{"formula": "Sc3HfZr2Ni6", "sg": "C2/m", "case": "+2% biaxial strain in the (001) plane, other dimensions held", "xc": "HSE06 hybrid DFT", "DOS within ~0.4 eV of E_F [states/eV per atom]": 0.550, "E_strained − E_unstrained [meV per atom]": 9.936, "average in-plane stress (σ_xx + σ_yy)/2 (tensile > 0) [GPa]": 4.693}
{"formula": "Ti2MoC2Si", "sg": "P-6m2", "xc": "DFT (PBEsol)", "DOS within ~0.4 eV of E_F [states/eV per atom]": 0.428, "Voigt–Reuss–Hill shear modulus [GPa]": 139.8, "Young's modulus (Voigt–Reuss–Hill average) [GPa]": 346.4, "single-crystal elastic constant C11 [GPa]": 382.5, "single-crystal elastic constant C12 [GPa]": 108.9, "single-crystal elastic constant C13 [GPa]": 162.9}
{"formula": "gold difluoride", "sg": "Cmce", "xc": "r2SCAN+rVV10", "DOS within ~0.4 eV of E_F [states/eV per atom]": 0.392}
{"formula": "CdMgSn", "sg": "P4/nmm", "xc": "HSE06 hybrid DFT", "DOS within ~0.4 eV of E_F [states/eV per atom]": 0.325}
{"formula": "Nb10CrRe", "sg": "I4/mmm", "xc": "r2SCAN meta-GGA", "DOS within ~0.4 eV of E_F [states/eV per atom]": 1.067}
{"formula": "AlIn3PAsSb2", "sg": "Cm", "xc": "r2SCAN meta-GGA", "DOS within ~0.4 eV of E_F [states/eV per atom]": 0.048, "maximum zone-centre vibrational frequency of the computational cell [cm^-1]": 329.9, "formation energy referenced to the Cm phases of In4PAsSb2 and Al4PAsSb2 [meV per atom]": 27.28}
{"formula": "GdCo3Pt2", "sg": "P6/mmm", "xc": "r2SCAN meta-GGA", "DOS within ~0.4 eV of E_F [states/eV per atom]": 0.787, "spin polarization ratio near the Fermi energy [%]": -58.94, "maximum zone-centre vibrational frequency of the computational cell [cm^-1]": 248.8, "largest local magnetic moment (spin contribution) [Bohr magnetons]": 6.923}
{"formula": "Ga2B5N6P", "sg": "R3m", "xc": "r2SCAN+SOC", "DOS within ~0.4 eV of E_F [states/eV per atom]": 0.032}
{"formula": "hafnium ditelluride", "sg": "P-3m1", "xc": "BEEF-vdW", "DOS within ~0.4 eV of E_F [states/eV per atom]": 0.272}
{"formula": "ordered Ga2.5Al0.5N2As", "sg": "P3m1", "case": "on the lattice of Ga5AlN4P2", "xc": "BEEF-vdW", "DOS within ~0.4 eV of E_F [states/eV per atom]": 0.107}
{"formula": "Ni4Al", "sg": "I4/m", "xc": "SG4", "DOS within ~0.4 eV of E_F [states/eV per atom]": 1.331}
{"formula": "Hg5Sn3Se8", "sg": "R-3m", "xc": "DFT (PBEsol)", "DOS within ~0.4 eV of E_F [states/eV per atom]": 0.293}
{"formula": "Y2ScPt6Pd3", "sg": "C2/m", "case": "-1.5% biaxial strain in the (010) plane", "xc": "DFT-LDA", "DOS within ~0.4 eV of E_F [states/eV per atom]": 0.686}
{"formula": "La3Y3Bi3Te2Se", "sg": "Cm", "xc": "SOGGA", "DOS within ~0.4 eV of E_F [states/eV per atom]": 0.456, "formation energy referenced to the R3m phases of LaYBiTe and LaYBiSe [meV per atom]": 6.334}
{"formula": "Mg2CdSc6Hg3", "sg": "Cmmm", "case": "on the lattice of Mg2CdSc6Zn3", "xc": "DFT-LDA", "DOS within ~0.4 eV of E_F [states/eV per atom]": 1.003}
{"formula": "WPt3S8", "sg": "P-3m1", "xc": "rVV10", "DOS within ~0.4 eV of E_F [states/eV per atom]": 0.194, "Voigt–Reuss–Hill shear modulus [GPa]": 31.73, "Young's modulus (Voigt–Reuss–Hill average) [GPa]": 78.83, "single-crystal elastic constant C11 [GPa]": 171.9, "single-crystal elastic constant C12 [GPa]": 51.40, "single-crystal elastic constant C13 [GPa]": 27.50}
{"formula": "Ta5W", "sg": "P-1", "xc": "HSE06 hybrid DFT", "DOS within ~0.4 eV of E_F [states/eV per atom]": 0.900}
{"formula": "TiNbCo10", "sg": "C2/m", "xc": "DFT-LDA", "DOS within ~0.4 eV of E_F [states/eV per atom]": 1.264, "spin polarization ratio near the Fermi energy [%]": -30.49, "largest local magnetic moment (spin contribution) [Bohr magnetons]": 1.232}
{"formula": "ordered Ba0.5Ca0.5Au2Si2", "sg": "Cmmm", "xc": "optB88-vdW", "DOS within ~0.4 eV of E_F [states/eV per atom]": 0.334}
{"formula": "NaCl-type gallium(III) phosphide", "xc": "r2SCAN meta-GGA", "DOS within ~0.4 eV of E_F [states/eV per atom]": 0.449, "maximum zone-centre vibrational frequency of the computational cell [cm^-1]": 278.5}
{"formula": "PdAgO2", "sg": "Pmmm", "xc": "TM", "DOS within ~0.4 eV of E_F [states/eV per atom]": 0.410}
{"formula": "Zr6Cr3IrPt2", "sg": "Cmmm", "xc": "r2SCAN meta-GGA", "DOS within ~0.4 eV of E_F [states/eV per atom]": 0.706, "spin polarization ratio near the Fermi energy [%]": -39.98, "maximum zone-centre vibrational frequency of the computational cell [cm^-1]": 224.3, "largest local magnetic moment (spin contribution) [Bohr magnetons]": 1.861, "formation energy referenced to the P4/mmm phases of Zr2CrPt and Zr2CrIr [meV per atom]": -1.542}
{"formula": "MgNi2As2", "sg": "Fmmm", "xc": "HSE12", "DOS within ~0.4 eV of E_F [states/eV per atom]": 0.283}
{"formula": "TiAl2", "sg": "P63/mmc", "case": "on the lattice of ScAl2", "xc": "HSE06 hybrid DFT", "remark": "doubtful: the average over energy may be far from the value at the Fermi level itself, and can even change the other way", "DOS within ~0.4 eV of E_F [states/eV per atom]": 0.335}